Simulation summary

Compound  Space group  Theory  Result
CoMn₄Hf₅  P4/mmm  DFT-r2SCAN  plasma energy ħω_p 3.32 eV; root-mean-square Fermi velocity 2.91 ×10⁵ m/s; ρ0λ product 15.0 ×10⁻¹⁶ Ω m²; smallest principal plasma frequency 2.21 eV; ωp,max 3.75 eV; resistivity–mean free path product along the best axis 11.7 ×10⁻¹⁶ Ω m²
Zn₄ZrBa  P6/mmm  DFT-r2SCAN  shortest Zn–Zn distance 2.54 Å; dNN(Zr–Zn) 2.90 Å; dNN(Ba–Zn) 3.62 Å
Ca3MgIn2  Cmmm  DFT-r2SCAN  elastic tensor component C44 37.8 GPa; elastic tensor component C55 37.5 GPa; elastic tensor component C66 7.4 GPa
BaCo4Sn6  I-42m  DFT-r2SCAN  density of states at the Fermi level with spin-orbit coupling 0.30 per eV per atom